Task: estimate the r²SCAN+U result for tetragonal K₂MnWO₅ [P4mm, tetragonal].
Answer: D_calc 5.21 g cm⁻³ and energy relative to competing phases 141 meV atom⁻¹

Task: estimate the r2SCAN meta-GGA result for BaGdAuSe3 [Cmcm].
Answer: bulk modulus B_0 49 GPa

Q: What does r2SCAN meta-GGA give for KNaS2 [P63/mmc]?
A: The volume is 26.7 Å^3/atom.

In experiments on Li(NH3)Cl (phase not stated), the formation enthalpy is -121.1 kcal/mol (single crystal).
Q: What does r²SCAN+rVV10 give for orthorhombic Li(NH₃)Cl [Cmc2₁, orthorhombic]?
A: The formation energy from the elements is -0.97 eV/atom.

Q: What does r2SCAN meta-GGA give for monoclinic RbNaCdO₂ [C2/c, monoclinic]?
A: The D_calc is 4.68 g cm⁻³, the energy relative to competing phases is -19 meV atom⁻¹ and the cohesive energy of the solid is 3.03 eV/atom.

Q: What does DFT (PBE) give for rhombohedral K₄CdP₂ [R3̄m, rhombohedral]?
A: The formation energy from the elements is -0.38 eV/atom.

Q: What does r²SCAN+D4 give for (CH5N)(C2N2S3) [P1]?
A: The D_calc is 1.42 g cm⁻³ and the energy relative to competing phases is 322 meV atom⁻¹.

Q: What does r2SCAN meta-GGA give for cubic SrHfF₆ [Fm3̄m, cubic]?
A: The D_calc is 3.66 g cm⁻³, the energy relative to competing phases is 51 meV atom⁻¹ and the cohesive energy of the solid is 5.81 eV/atom.